Calculated properties

Within RPBE, the (010) surface of Ca2WN2 (C2/m) (7.8 Å film) is found to have an E_vac − EF of 2.3 eV.
A (001) thin film of cobalt monosilicide (CoSi) (t ≈ 9 Å, outermost Co atoms replaced with Pd) was studied in LDA, where its E_vac − EF equals 4.9 eV.
Within LDA, the (010) C54 titanium digermanide surface (slab thickness = 4.3 Å) is found to have an E_vac − EF of 4.9 eV.
Within GGA-PBE, the (010) C1 Ge1 Si4 surface (Imm2) (slab thickness = 3.6 Å) is found to have an E_vac − EF of 4.7 eV.
Within GGA-PBEsol, the (100) Ca1 Ga1 N1 surface (P4/nmm) (slab thickness = 5.3 Å) (remark: doubtful) is found to have an E_vac − EF of 3.8 eV.
Within GGA-PBE, the (100) Pt1 Re2 Ru1 Si2 surface (Pmn21) (slab thickness = 5.9 Å) is found to have an E_vac − EF of 5.1 eV.
Se on the P site (site 5 of 6) in a sheet of ordered Ge0.5Si0.5P (16.7% Se-doped) was studied in GGA-PBE (remark: doubtful), where its E_vac − EF equals 4.1 eV.
The (110) surface of Zr2CN (P4/mmm) (9.2 Å film) was studied in GGA-PBEsol, where its E_vac − EF equals 3.1 eV.
Within r²SCAN, the (0001) hexagonal close-packed elemental ruthenium surface (slab thickness = 4.3 Å) is found to have an E_vac − EF of 5.0 eV. In experiments on the (0001) surface of Ru (P63/mmc), the work function is 5.52 eV (single crystal, (0001) face, photoemission).
Within GGA-PBE, the (100) As2 Ba1 Co1 Fe1 surface (I-4m2) (slab thickness = 5.9 Å) (remark: doubtful) is found to have an E_vac − EF of 3.6 eV.
Within GGA-PBE, the (100) Ge1 Si1 W1 surface (I4mm) (slab thickness = 6.6 Å) is found to have an E_vac − EF of 4.8 eV.
A (010) film of TiPtSi2 (about 13 Å thick (on the ordered crystal's own axes)) was studied in GGA-PBE, where its E_vac − EF equals 4.7 eV.
Within GGA-PBEsol, the (110) Ga2 Ni1 Pt1 surface (P4/mmm) (slab thickness = 8.5 Å) is found to have an E_vac − EF of 4.8 eV.
the (10-10) Co1 Rh1 surface (R-3m) (slab thickness = 3.8 Å) was studied in GGA-PBEsol, where its E_vac − EF equals 4.8 eV.
the (010) C5 Ta4 V1 surface (Immm) (slab thickness = 6.6 Å) was studied in GGA-PBE, where its E_vac − EF equals 3.7 eV.
Within rev-vdW-DF2, the (100) Ga1 Sb1 Ti1 surface (Fdd2) (slab thickness = 7.9 Å) is found to have an E_vac − EF of 4.3 eV.